r2SCAN meta-GGA run on Sb4As3I3 (Cm) finished: density of states within about 0.2 eV of the Fermi level = 0.118 states/eV per atom
GLLB-SC run on β-quartz silica, +3% uniaxial deformation along [1-100] (remark: doubtful) finished: hole mass (harmonic mean over directions) = 2.561 m_e
DFT (PBE) run on GeSc2Se2Te2 (I-4m2) finished: energy of formation = -0.95 eV/atom
rVV10 run on Ni3Pd (Pmmn), NSP calculation finished: density of states within about 0.2 eV of the Fermi level = 3.150 states/eV per atom
PBE+D3(BJ) run on TiSSe (P3m1) finished: density = 4.569 g/cm³, mean distance to the nearest neighbour = 2.460 Å, lattice constant a = 3.417 Å, lattice constant c = 28.56 Å, mean distance from the Ti site to its 6 nearest neighbours = 2.476 Å
r2SCAN meta-GGA run on Mg3HgZn2O6 (P3m1) finished: energy of formation = -1.99 eV/atom
PBE+D3(BJ) run on TiSnS3Se (P3m1), (0001)-plane biaxial strain: +0.8% finished: strain normal to the (0001) plane = -0.564 %
DFT (PBEsol) run on SnMgGe2N4 (Cm), +2.4% biaxial strain in the (001) plane finished: mean in-plane stress, positive in tension = 4.731 GPa
DFT (PBE) run on GaCrP (P-62m), uniaxial strain ∥ [1-100]: +1.6%, transverse dimensions constant finished: net moment = 0.28 μB/atom
DFT (PBEsol) run on TaNbC (P3m1), (11-20)-plane biaxial strain: -3% (remark: doubtful) finished: mean Fermi velocity = 3.274 10⁵ m/s
DFT (PBE) run on Sr2PtO2S2 (I4/mmm) (remark: doubtful: it includes the strain energy of another functional's geometry) finished: energy of formation = -1.46 eV/atom
DFT (PBEsol) run on In2GaAlO6 (R3) finished: lattice constant a = 5.209 Å, lattice constant c = 13.59 Å, density = 6.588 g/cm³, mean distance to the nearest neighbour = 1.958 Å
vdW-DF-C09 run on Na4AsBr (I4/mmm), (001)-plane biaxial strain: -2% (remark: without LO-TO splitting) finished: top optical phonon = 231 cm-1
DFT (PBE) run on cubic scandia (Ia-3), +2.25% shear, axes [001] and [110] finished: mean distance to the nearest neighbour = 2.096 Å, shortest distance from Sc to its first shell of neighbours = 2.077 Å, longest distance from Sc to its first shell of neighbours = 2.192 Å
r2SCAN meta-GGA run on HfTiSe2Te2 (P2/m) finished: mean distance from the Ti site to its 6 nearest neighbours = 2.663 Å
r2SCAN meta-GGA run on Pd3AlPb2Br2 (Imm2), at 3 GPa finished: calculated band gap = 0.00 eV
PBE+D3(BJ) run on Sn2PtSe6 (P-3m1), +2.4% uniaxial strain along [11-20] finished: lattice constant a = 3.825 Å, lattice constant c = 16.45 Å, density = 7.117 g/cm³, mean distance to the nearest neighbour = 2.656 Å, shortest distance from Sn to its first shell of neighbours = 2.717 Å, longest distance from Sn to its first shell of neighbours = 2.744 Å
WC run on Zn3PBi (Pmm2), (001)-plane biaxial strain: +1.6% finished: density of states within about 0.2 eV of the Fermi level = 0.227 states/eV per atom, mean in-plane stress, positive in tension = 0.706 GPa
GW (G₀W₀@PBE) run on MoSeTe (P-6m2), (0001)-plane biaxial strain: -4.5% finished: calculated smallest direct gap = 1.075 eV
r2SCAN+rVV10 run on ZrGeTe4 (Cmc21) finished: hole mass (harmonic mean over directions) = 0.385 m_e
HSEsol run on CuLi2Sb (Fm-3m), fixed NaLi2Sb cell finished: calculated band gap = 0.00 eV
DFT (PBE) run on ZnMn3S4 (P-3m1), external pressure of 1.5 GPa (remark: doubtful) finished: density of states within about 0.2 eV of the Fermi level = 0.081 states/eV per atom, spin polarisation near the Fermi level = 14.97 %
r2SCAN meta-GGA run on TiNb2TaC4 (P2/m), +4.5% uniaxial strain along [100] finished: lattice constant a = 5.684 Å, lattice constant b = 3.118 Å, lattice constant c = 5.416 Å, density = 8.536 g/cm³, mean distance to the nearest neighbour = 2.218 Å, shortest distance from Nb to its first shell of neighbours = 2.231 Å
rSCAN run on B2 PdAl, external pressure of 20 GPa (remark: without LO-TO splitting) finished: top optical phonon = 290 cm-1